Calculated properties

DFT (r2SCAN) run on Ba2Pd4In3Sn (space group P-4m2), (001) surface, ending in Pd over InSn finished: E_vac − E_F = 4.36 eV
DFT (r2SCAN) run on Rh2As (space group Fm-3m), (110) surface, ending in Rh2As over Rh2As finished: E_vac − E_F = 4.73 eV
DFT (r2SCAN) run on γ′-Fe₃NNi (1 1 0) surface, FeNiN termination above 2 Fe finished: E_vac − E_F = 4.28 eV
DFT (r2SCAN) run on cubic Al₁₆Rh₇Ti₆ (1 0 0) surface (space group Fm-3m, no. 225), half a layer of Rh termination above Ti finished: E_vac − E_F = 4.15 eV